## Cu₂Se₃ (010) (Pmma, no. 51)
r²SCAN results
surface energy σ: 0.29 J/m²